Formula & Symmetry & Functional & Remark & Heat of formation [eV per atom] & experiment \\
\hline
Ba$_2$SrAs$_2$O$_8$ & R-3m & DFT (r2SCAN) & - & -2.52 & - \\
HgPb$_2$Cl$_4$ & C2/m & SOGGA11 & doubtful: it includes the strain energy of another functional's geometry & -0.80 & - \\
CuC$_2$N$_2$Se$_2$ & P-1 & r2SCAN+D3(BJ) & - & 0.33 & - \\
Mg$_4$HgSTe$_4$ & R3m & TPSS & doubtful: it includes the strain energy of another functional's geometry & -0.83 & - \\
CaIr3B & Pm-3m & RPA@r2SCAN & - & -0.28 & - \\
Ga4N2PAs & Pmm2 & DFT (r2SCAN) & - & -0.27 & - \\
Rb$_2$K$_2$HgP$_2$ & R-3m & BLYP & - & -0.56 & - \\
ordered CdS$_{0.5}$Se$_{0.5}$ & Pmc2$_1$ & PET-OMat-S+D3(BJ) (machine-learned potential) & - & -0.62 & - \\
Pb$_3$Zn$_3$Se$_5$Te & P3m1 & hybrid DFT (HSE06) & - & -0.55 & - \\
TaHf$_3$C$_4$ & Pm-3m & DFT (r2SCAN) & - & -1.06 & - \\
CuBaF$_3$ & Pm-3m & PET-MAD-S 1.6 (machine-learned potential) & - & -2.84 & - \\
Mn$_2$Sn & I4/mmm & DFT (r2SCAN) & doubtful & 0.01 & - \\
Nb3Ag2 & I4/mmm & DFT (r2SCAN) & - & 0.11 & - \\
NaAg$_2$ScCl$_6$ & R-3 & DFT-LDA & - & -1.57 & - \\
CdO & Pm-3m & DFT (r2SCAN) & - & -0.84 & CdO (fcc, Fm-3m): formation enthalpy -258.2 kJ/mol (298 K) \\
CaZnSn & F-43m & PET-MAD-S 1.6 (machine-learned potential) & - & -0.53 & - \\
TaTiC & Pmmn & DFT (PBEsol) & - & -0.62 & - \\
ordered K$_2$S$_{0.5}$Se$_{0.5}$ & R-3m & BLYP+D3 & doubtful: it includes the strain energy of another functional's geometry & -1.41 & - \\
ordered InSe$_{0.5}$S$_{2.5}$ & P1 & optB86b-vdW & doubtful: it includes the strain energy of another functional's geometry & -0.36 & - \\
ordered Mg$_{0.5}$Hg$_{0.5}$S & R-3m & N12 & - & -0.62 & - \\
SrNbSbO6 & Cm & MACE-MPA-0+D3(BJ) (machine-learned potential) & - & -2.48 & - \\
NbWMo$_4$ & Cmm2 & SevenNet-l3i5 (machine-learned potential) & - & -0.06 & - \\
monoclinic Ag2BeI3Br & Cm & DFT (r2SCAN) & - & -0.66 & - \\
Cd2La2CuAgP4 & Cm & DFT (r2SCAN) & - & -0.84 & - \\
BaSrAg2Ge6 & Amm2 & PET-OMAD-S (machine-learned potential) & - & -0.36 & - \\
MgRhPdZn & F-43m & OFR2 & - & -0.54 & - \\
Zn$_2$InN & R-3m & DFT (r2SCAN) & - & 0.14 & - \\
ordered W$_{2.5}$Mo$_{0.5}$Al & P-4m2 & DFT (PBEsol) & - & -0.10 & - \\
BaNb2O6 & C2/m & WC & doubtful: it includes the strain energy of another functional's geometry & -2.89 & - \\
Ir$_2$PdIn$_2$Ga & I4mm & hybrid DFT (HSE06) & - & -0.45 & - \\
PtZnAg$_2$ & P4mm & r2SCAN+SOC & - & -0.19 & - \\
IrGe2 & Pnnm & hybrid DFT (HSE06) & - & -0.32 & - \\